1. ilmenite-type zinc metasilicate, (10-10) plane strained biaxially by +1%: GGA-PBEsol ΔE vs. the undeformed cell 1.748 meV atom⁻¹, average in-plane stress (σxx + σyy)/2 (tensile > 0) 3.288 GPa
2. HfAu5Zn4 (space group P4/mmm), -2% biaxial strain in the (001) plane: GGA-PBEsol (remark: doubtful) ΔE vs. the undeformed cell 4.252 meV atom⁻¹
3. Ge₆Si₅C₃ (space group Cm), uniaxial strain ε = +2% along [001]: SevenNet-0 (machine-learned potential) (remark: doubtful: it relaxed to a cell whose proportions differ from the given one's by over 8%) ΔE vs. the undeformed cell 1.580 meV atom⁻¹, uniaxial tensile stress (negative in compression) 1.532 GPa
4. epsilon-indium monoselenide, uniaxial strain ε = +1.2% along [11-20]: r2SCAN+D3(BJ) ΔE vs. the undeformed cell 0.756 meV atom⁻¹, uniaxial tensile stress (negative in compression) 0.690 GPa
5. BiFeCu (space group P4/nmm), uniaxial strain ε = +1.6% along [001]: PET-OMat-S (machine-learned potential) ΔE vs. the undeformed cell 0.449 meV atom⁻¹, uniaxial tensile stress (negative in compression) 0.491 GPa
6. LaAuSbBi (space group Pmm2), uniaxial strain ε = -1% along [001]: PET-OMAD-S (machine-learned potential) ΔE vs. the undeformed cell 0.385 meV atom⁻¹, uniaxial tensile stress (negative in compression) -0.482 GPa
7. Ga₂Ag₇ (space group P-3m1), ε = +2% along [0001], all other strain components zero: GGA-PBEsol (remark: doubtful) ΔE vs. the undeformed cell 2.748 meV atom⁻¹
8. Bi3SbS2Te4 (space group R3m), -1.2% biaxial strain in the (0001) plane: rev-vdW-DF2 ΔE vs. the undeformed cell 2.101 meV atom⁻¹, average in-plane stress (σxx + σyy)/2 (tensile > 0) -0.900 GPa
9. GaAuNa₂F₆ (space group C2/m), (100) plane strained biaxially by +1%: r²SCAN ΔE vs. the undeformed cell 0.082 meV atom⁻¹, average in-plane stress (σxx + σyy)/2 (tensile > 0) 0.496 GPa
10. pyrite-type SnO2 (space group Pa-3), +1.12% shear strain between [110] and [001]: GGA-PBEsol ΔE vs. the undeformed cell 0.490 meV atom⁻¹, shear stress τ 1.228 GPa
11. AgPd₈ (space group I4/mmm), (001) plane strained biaxially by +3.6%: SevenNet-l3i5 (machine-learned potential) ΔE vs. the undeformed cell 11.75 meV atom⁻¹, average in-plane stress (σxx + σyy)/2 (tensile > 0) 2.898 GPa
12. Hf₃B₂N (space group P-3m1), uniaxial strain ε = -2.4% along [0001]: PET-OMat-S (machine-learned potential) ΔE vs. the undeformed cell 5.402 meV atom⁻¹, uniaxial tensile stress (negative in compression) -5.502 GPa